Computed values

| Crystal | Space group | System | Theory | WF [eV] |
|---|---|---|---|---|
| TiIr<sub>2</sub>In | No. 123 | (1 1 0) surface, film 4.2 angstroms in thickness | HSE06 | 4.57 |
| MoNi<sub>2</sub>Si<sub>3</sub> | No. 160 | (11-20) surface, film 3.7 angstroms in thickness | PBEsol | 4.70 |
| CaPtSn | No. 189 | (10-10) surface, film 12.7 angstroms in thickness | AM05 | 2.40 |
| L12 NbIr<sub>3</sub> | - | (3 1 1) surface, film 3.5 angstroms in thickness | BLYP | 3.97 |
| NbPtCu | P-6m2 | (11-20) surface, 4.3 Å film | HSE06 | 4.83 |
| ordered YGa<sub>0.2</sub>Al<sub>0.8</sub> | No. 123 | (1 1 0) surface, film 10.1 angstroms in thickness | r2SCAN+SOC | 3.30 |
| Ta<sub>2</sub>WTiC<sub>4</sub> | No. 119 | (1 0 0) surface, film 8.8 angstroms in thickness | r²SCAN | 3.67 |
| Sr2Pt2In | C2/c | (100) surface, 14.9 Å film | r²SCAN | 2.81 |